the reaction Mo(C6H6)2* + O* → Mo(C6H6)* + cyclo[CH(O)CHCHCHCHCH]* on Mo(321) was studied in rev-vdW-DF2 (remark: this method missed its lab check; a much lower path may exist; only an estimate, as no saddle converged), where its transition-state energy relative to the separately adsorbed reactants equals 2.02 eV.
the reaction Ru(tmm)(CO)3* + O* → Ru(tmm)(CO)2* + CO2* on Ru(0001) (tmm: trimethylenemethane) was studied in optB88-vdW//rev-vdW-DF2 (remark: the same calculation in rev-vdW-DF2 missed its lab check; only an estimate, as no saddle converged), where its transition-state energy relative to the separately adsorbed reactants equals 1.52 eV.